Computed values

Mo3Ir in Pm-3n, -1% uniaxial strain along [111]; HSE12; lowest optical phonon at the zone centre (negative if imaginary) 70.45 cm⁻¹
TaSn3S5Se3 in Pm, on the lattice of VSn3S5Se3; rVV10; lowest optical phonon at the zone centre (negative if imaginary) 38.28 cm⁻¹
WMoSi2C4 in P3m1; r2SCAN; lowest optical phonon at the zone centre (negative if imaginary) 81.23 cm⁻¹
LiO in P-6m2, +1.5% shear, axes [0001] and [11-20]; PBEsol; lowest optical phonon at the zone centre (negative if imaginary) 223.5 cm⁻¹
wurtzite ZnTe in P6_3mc, (10-10) biaxial strain, ε∥ = +2.4%, ε⊥ = 0; r2SCAN; lowest optical phonon at the zone centre (negative if imaginary) 45.31 cm⁻¹; mean electronic relative permittivity 7.735; long-wavelength refractive index (mean over directions) 2.781 [experiment: unstrained ZnTe (cubic, F-43m): refractive index = 2.7 (at 10600 nm); unstrained ZnTe (sphalerite, F-43m): electronic permittivity = 7.28]
In2GaAlP4 in Pm, uniaxial strain ε = -3% along [010]; r2SCAN; lowest optical phonon at the zone centre (negative if imaginary) 54.22 cm⁻¹
MgZnAl in F-43m; AM05; lowest optical phonon at the zone centre (negative if imaginary) 221.0 cm⁻¹
In4Al3P6Bi in Cm; r2SCAN; lowest optical phonon at the zone centre (negative if imaginary) 42.00 cm⁻¹
NaMgBO3 in P-1; r2SCAN; lowest optical phonon at the zone centre (negative if imaginary) 129.6 cm⁻¹; mean electronic relative permittivity 2.551; long-wavelength refractive index (mean over directions) 1.597
rock-salt InSe in Fm-3m, +3% uniaxial strain along [001]; r2SCAN; lowest optical phonon at the zone centre (negative if imaginary) 42.09 cm⁻¹
SiO2 in P21/c, -2.4% biaxial strain in the (001) plane; r2SCAN; lowest optical phonon at the zone centre (negative if imaginary) 37.08 cm⁻¹; mean electronic relative permittivity 2.247; long-wavelength refractive index (mean over directions) 1.499 [experiment: unstrained SiO2 (amorphous): electronic permittivity = 2.098 (extrapolated from visible refractive index, refractive index dispersion); unstrained SiO2 (quartz, P3121): refractive index = 1.552 (single crystal, at 515 nm)]
VPt3 in Pm-3m, uniaxial strain ε = +1% along [111]; PBEsol; lowest optical phonon at the zone centre (negative if imaginary) 109.8 cm⁻¹
CaAg2GeS4 in I222, +1.5% [100] uniaxial strain, lateral dimensions fixed; r2SCAN; lowest optical phonon at the zone centre (negative if imaginary) 52.28 cm⁻¹
rock-salt SrO, +1.2% shear, axes [001] and [110]; r2SCAN; lowest optical phonon at the zone centre (negative if imaginary) 216.4 cm⁻¹
Ca3PN3 in P4/mmm, in the Ca3BN3 lattice; HSEsol; lowest optical phonon at the zone centre (negative if imaginary) -642.6 cm⁻¹
stannite Cu2HgGeTe4 in I-42m; SevenNet-0 (machine-learned potential); lowest optical phonon at the zone centre (negative if imaginary) 38.03 cm⁻¹